DFT-r2SCAN predicts that Ca2PdPt (Fm-3m) has a C$_{11}$ of 95.4 GPa, a C$_{12}$ of 59.3 GPa and a C$_{44}$ of 34.1 GPa. r2SCAN+U gives Ba$_5$Y$_8$Ni$_4$O$_{21}$ (I4/m) a hull distance of 0.0 meV per atom and a ρ$_{calc}$ of 6.11 g/cc. r2SCAN+rVV10 predicts that HfTeS$_4$ (P2/m) has a mean Bader atomic volume of hafnium of 12.4 Å³, a mean Bader atomic volume of tellurium of 18.9 Å³ and a mean Bader atomic volume of sulfur of 27.7 Å³. r2SCAN+rVV10 predicts that dialuminum tritelluride (R3) has an ab-plane effective electron mass of 0.29 m_0 and a m$_e$* along c of 0.45 m_0.